Simulation summary

Q: What does r²SCAN+rVV10//rev-vdW-DF2 give for CHOH on the Ru/Si-terminated CsCl-type RuSi(110) surface (remark: the same calculation in rev-vdW-DF2 missed its lab check)?
A: The formation energy taking CH$_{4}$(g), H$_{2}$O(g) and H$_{2}$(g) as reference states is 1.82 eV.